First-principles data

| Crystal | Symmetry | System | Theory | Remark | Result |
|---|---|---|---|---|---|
| orthorhombic ZrSi2 (zirconium disilicide) | Cmcm | C49 structure, axes c < a < b, in tension along [100], other stresses relaxed | r²SCAN | past the first instability in r2SCAN | minimum phonon frequency over q-points commensurate with a small supercell at a tensile strain of 10% (excluding acoustic modes at Γ, imaginary given as negative) -1.42 THz; minimum phonon frequency over q-points commensurate with a small supercell at a tensile strain of 12.5% (excluding acoustic modes at Γ, imaginary given as negative) -3.73 THz; minimum phonon frequency over q-points commensurate with a small supercell at a tensile strain of 20% (excluding acoustic modes at Γ, imaginary given as negative) -6.95 THz |
| monoclinic HfO2 | P21/c | S on O's site next to Zr on Hf's site, charge -1, spin 1/2, on the O site with 3 Hf at a mean 2.08 Å, about C1 symmetry, nucleus: Zr with 6 O at 2.18 to 2.28 Å and 1 S at 2.40 Å, part of the defect and with the most spin | r2SCAN on HSE06 geometries | not checked against measurements | ⁹¹Zr quadrupole coupling constant CQ 24.6 MHz |
| perovskite-phase KTaO3 | - | (110) film at 0% biaxial strain, space group Pm-3m | r2SCAN+rVV10 | not checked against measurements | Ta effective coordination number 6; maximum displacement of tantalum atoms from their ideal sites 0.00 angstrom; maximum displacement of oxygen atoms from their ideal sites 0.00 angstrom |
| α-cristobalite SiO2(101) with 4.9 single silanols per nm² | - | band of the symmetric C-H stretch of CH3 bonded to N (4 modes per cell) at the reacting site after the step Hf-O-H* + SiH(NMe2)3 → Hf-O-SiH(NMe2)2* + HNMe2 (earlier: HfCl4 binds at O-H and loses Cl as HCl, then H2O replaces the grafted group's Cl with OH, releasing HCl (three times)), 1.6 nm² cell | PBEsol | the product may have lower forms | avg. bond length (stretching bonds) 1.108 angstrom |
| 4H-carborundum | - | Cl_C-C_Si complex, 4H polytype, charge +2, spin 1/2, on the hexagonal site of Si and the quasi-cubic site of C, about Cs symmetry, nucleus: C with 1 C at 1.57 Å and 3 Si at 1.91 to 1.95 Å, 1.57 Å from the atom with the most spin, mean of 2 alike | HSE06 | - | principal ¹³C hyperfine coupling constant of smallest magnitude -13.8 MHz; A(¹³C) principal value (second largest in magnitude) -17.9 MHz; principal ¹³C hyperfine coupling constant of largest magnitude -19.8 MHz; core contribution to A_iso(¹³C) 1.19 MHz |
| AlN(0001), with three F for every four top Al atoms, after adsorbing 4.0 HF per nm² | - | 1.00 nm² cell | r2SCAN+rVV10 | a rebuilt layer, which a real surface needn't reach; from a provisional projection; the polar slab has an unscreened field | ICOHP_avg,before of retained N–Al back bonds for surface N that ends up bonded to 1 added H -5.55 eV; post-modification mean ICOHP of surviving back bonds to Al at surface N bonded to 1 added H -5.56 eV |
| loss of one H atom from adsorbed CNH to the Pt(111) surface, leaving CN* and H* | - | - | optB88-vdW//rev-vdW-DF2 | the same calculation in rev-vdW-DF2 missed its lab check | intrinsic activation energy of the surface step, from the adsorbed reactant 1.19 eV |
| Ge(100)-(2×1), with one OH and one H on each dimer, and every OH on the same side of the row | - | surface O atom (bonded to Ge, and to W of the adsorbate; level with the adsorbate-free surface's top heavy atom) beside the adsorbed product of the step O-H* + WF6 → O-WF5* + HF, coverage 0.78 per nm² | r2SCAN ΔSCF on r2SCAN+rVV10 geometries | its lab check passed, but had no case like this; the product may have lower forms; less sure, as electrons probably drifted into a level that the hole pulls down | BE(O 1s) relative to E_vac of the surface prior to adsorption (single-line experimental calibration) 536.38 eV |